Simulation summary

Within r2SCAN molecular dynamics, a recoiling N atom in Si3N4 (β-Si3N4 structure, on a threefold axis, bonded to 3 Si, 182-atom cell at 0 K, kicked about 3° off [-1010], 50° from pointing at a bonded neighbour, on a line that passes 1.3 Å from the Si atom 1.1 Å ahead, one trajectory after a recoil of 20.6 eV) is found to have a number of nitrogen vacancies remaining of 1, a number of silicon vacancies remaining of 0.00, a number of surviving interstitials, off-site atoms and antisites of 2, a like-atom replacement count of 0.00 and a final displacement of the primary knock-on atom of 1.6 angstrom.